DFT results

CoNiGa2 [P4/mmm] / GGA-PBEsol / average DOS within approximately ±0.4 eV of the Fermi level: 0.577 states/eV per atom / spin polarization near the Fermi level: -4.94 % / largest single-site spin moment (m_max): 0.517 μ_B
LaCuAl3 [Fmm2] / r²SCAN / average DOS within approximately ±0.4 eV of the Fermi level: 0.283 states/eV per atom / maximum zone-centre phonon frequency ω_max of the modelled cell: 331.6 1/cm
ordered Fe3Al0.5Ga0.5Si2 [I4/mmm] / AM05 / average DOS within approximately ±0.4 eV of the Fermi level: 0.638 states/eV per atom
YZnIn2 [C2/m] / HSE / average DOS within approximately ±0.4 eV of the Fermi level: 0.293 states/eV per atom
BaSrCaRuO6 [I-4] / PBEsol+SOC / average DOS within approximately ±0.4 eV of the Fermi level: 0.403 states/eV per atom / largest single-site spin moment (m_max): 1.195 μ_B / maximum absolute site-resolved orbital moment m_orb: 0.061 μ_B
Ti6SnPb [Amm2] / HSE / average DOS within approximately ±0.4 eV of the Fermi level: 0.702 states/eV per atom / maximum zone-centre phonon frequency ω_max of the modelled cell: 290.2 1/cm / energy relative to the composition-weighted average of Ti3Sn and Ti3Pb in their Cmcm forms: 1.537 meV per atom
beta-AgMgSb [P4/nmm] / GGA-PBEsol / average DOS within approximately ±0.4 eV of the Fermi level: 0.347 states/eV per atom
ordered Ta0.5Nb0.5PtS3Se [Cm] / GGA-PBEsol / average DOS within approximately ±0.4 eV of the Fermi level: 0.421 states/eV per atom
RuPb2 [I4/mcm], on the lattice of RuSn2 / r2SCAN+SOC / average DOS within approximately ±0.4 eV of the Fermi level: 0.680 states/eV per atom
InGa2PSb2 [Cm] / r²SCAN / average DOS within approximately ±0.4 eV of the Fermi level: 0.074 states/eV per atom
VPt [P4/mmm] / LDA / average DOS within approximately ±0.4 eV of the Fermi level: 0.857 states/eV per atom
CaMgAg4Se8 [I-4] / r²SCAN (remark: doubtful: the average over energy may be far from the value at the Fermi level itself, and can even change the other way) / average DOS within approximately ±0.4 eV of the Fermi level: 0.292 states/eV per atom
BaSrAu4Ag2Zn4 [C2/m], at 6 GPa / r²SCAN / average DOS within approximately ±0.4 eV of the Fermi level: 0.326 states/eV per atom
Zr3AlC2 MAX phase / r2SCAN+SOC / average DOS within approximately ±0.4 eV of the Fermi level: 0.266 states/eV per atom
C15 ZrCr2 [Fd-3m] / HSE03 / average DOS within approximately ±0.4 eV of the Fermi level: 0.610 states/eV per atom
TaNb2V3Mn6 [Cmmm] / MS2 / average DOS within approximately ±0.4 eV of the Fermi level: 0.363 states/eV per atom
TiGeTe4 [P21212] / LDA / average DOS within approximately ±0.4 eV of the Fermi level: 0.553 states/eV per atom / maximum zone-centre phonon frequency ω_max of the modelled cell: 258.5 1/cm
Hf2PdSb3 [P-4m2] / HSE / average DOS within approximately ±0.4 eV of the Fermi level: 0.392 states/eV per atom
Pt2Pd2Cd [Immm] / optPBE-vdW / average DOS within approximately ±0.4 eV of the Fermi level: 1.131 states/eV per atom
ordered HgSn0.25Ge0.75S [P3m1] / GGA-PBEsol / average DOS within approximately ±0.4 eV of the Fermi level: 0.158 states/eV per atom
ordered SrRu2GeAs0.5P0.5 [Amm2] / r²SCAN / average DOS within approximately ±0.4 eV of the Fermi level: 0.442 states/eV per atom
Mo6B2Ge [P312] / r²SCAN / average DOS within approximately ±0.4 eV of the Fermi level: 0.497 states/eV per atom / maximum zone-centre phonon frequency ω_max of the modelled cell: 632.8 1/cm / energy relative to the composition-weighted average of Mo2Ge and Mo2B in their P-31m forms: 166.2 meV per atom
Ti4MoPt [P4/mmm] / LDA / average DOS within approximately ±0.4 eV of the Fermi level: 1.266 states/eV per atom
CrGa4 [Im-3m] / vdW-DF3-opt1 (remark: doubtful) / average DOS within approximately ±0.4 eV of the Fermi level: 0.207 states/eV per atom
CuPtSn8 [C222] / rSCAN / average DOS within approximately ±0.4 eV of the Fermi level: 0.385 states/eV per atom
Rh3NiAl2 [P4/mmm] / GGA-PBEsol / average DOS within approximately ±0.4 eV of the Fermi level: 0.821 states/eV per atom / spin polarization near the Fermi level: -44.60 % / maximum zone-centre phonon frequency ω_max of the modelled cell: 370.9 1/cm / largest single-site spin moment (m_max): 0.893 μ_B
HfTi5C6 [P-3m1] / PBEsol+SOC / average DOS within approximately ±0.4 eV of the Fermi level: 0.165 states/eV per atom
Ga3In2Bi3Sb2 [C2] / PBEsol+D3(BJ) / average DOS within approximately ±0.4 eV of the Fermi level: 0.079 states/eV per atom
Pt3Mg [Pm-3m] / HISS / average DOS within approximately ±0.4 eV of the Fermi level: 0.588 states/eV per atom / maximum zone-centre phonon frequency ω_max of the modelled cell: 288.2 1/cm
In3AsSeS [C2] / HSE / average DOS within approximately ±0.4 eV of the Fermi level: 0.239 states/eV per atom / maximum zone-centre phonon frequency ω_max of the modelled cell: 183.0 1/cm
CaPtGeSi2 [Fmm2] / optB88-vdW / average DOS within approximately ±0.4 eV of the Fermi level: 0.305 states/eV per atom
Rh5Co [P4/mmm] / r²SCAN (remark: doubtful) / average DOS within approximately ±0.4 eV of the Fermi level: 1.257 states/eV per atom